Simulation summary

Q: What does HSE06-D3(BJ)//r²SCAN+rVV10 give for the reaction O-Al(NMe2)2* + H2O → O-Al(NMe2)(OH)* + HNMe2 (co-reactant's ligand exchange; following O-H* + Al(NMe2)3 → O-Al(NMe2)2* + HNMe2; the grafted Al is bonded to one O and one OH of the surface) on hydroxylated α-Al2O3(0001), with 15.3 bridging OH per nm² (1.37 nm² cell) (remark: not checked against measurements)?
A: The adsorption energy before reaction (negative if bound) is -0.64 eV, the reaction energy (from the separated reactants to the separated products) is -0.53 eV, the reaction energy (from the separated reactants to the separated products, at the best site found) is -0.54 eV, the reaction energy (from the separated reactants to the adsorbed products, before desorption) is -1.25 eV and the desorption energy of the gaseous product is 0.72 eV.